Simulation summary

silanol-terminated SiO2 (α-cristobalite, (101) face) with 4.9 single ≡Si–OH sites per nm², C atom (in C2H5F4W; bonded to 2 H, C and W) of the adsorbed product of the step O-WF5* + BEt3 → O-WEtF4* + BEt2F (earlier: WF6 binds at O-H and loses F as HF), surface coverage 0.61 nm⁻² | r²SCAN+rVV10 (remark: the product may have lower forms) | shortest C–H bond length: 1.09 Å | maximum bond distance r_max(C–H): 1.10 Å | interatomic distance between bonded C atoms: 1.51 Å | length of the C–W bond: 2.12 Å | vertical distance above the highest heavy atom of the adsorbate-free surface: 2.0 Å
bare (0001) face of beta-Si3N4, C atom (bonded to 3 H and Al, and to Si of the surface) of intact adsorbed AlMe2Cl, surface coverage 0.67 nm⁻² | r²SCAN+rVV10 (remark: the surface is metastable, as it has a lower form; at best metastable, as a reacted form is lower) | shortest C–H bond length: 1.09 Å | maximum bond distance r_max(C–H): 1.11 Å | length of the C–Al bond: 2.22 Å | length of the C-Si bond to the substrate: 1.90 Å | vertical distance above the highest heavy atom of the adsorbate-free surface: 1.4 Å
(2×2)-O/Ru(0001) (0.25 ML, hcp hollow), C atom (bonded to 3 H and In; one of 3 alike) of intact adsorbed InMe3, surface coverage 0.99 nm⁻² | r²SCAN+rVV10 (remark: at best metastable, as a reacted form is lower) | shortest C–H bond length: 1.09 Å | maximum bond distance r_max(C–H): 1.11 Å | length of the C–In bond: 2.22 Å | vertical distance above the highest heavy atom of the adsorbate-free surface: 1.8 Å
bare Si(100), with buckled dimers (p(2×2)), C atom (in C4H13N2Si; bonded to 3 H and N; C-N 1.45 Å) of reacted SiH(NMe2)3 (split into C4H13N2Si (on Si) and C2H6N (on Si)), coverage 0.85 per nm² | r²SCAN+rVV10 (remark: other products may be lower) | shortest C–H bond length: 1.09 Å | maximum bond distance r_max(C–H): 1.10 Å | vertical distance above the highest heavy atom of the adsorbate-free surface: 2.5 Å